Simulation summary

At the r2SCAN meta-GGA level, Lu2ZrO5 (Cmcm, orthorhombic) shows a highest zone-centre vibrational wavenumber excluding the longitudinal-optical (LO) shift of 721 cm^-1, a scattering efficiency S of the strongest band at Raman shifts from 120 to 400 cm⁻¹ of 40.1 10⁻⁹ per cm and steradian, a fraction of the full spectrum's integrated Raman intensity due to the strongest line from 120 to 400 cm⁻¹ of 11 % and a total Raman dS/dΩ (non-LO modes, 120–400 cm⁻¹) of 155.7 10⁻⁹ per cm and steradian.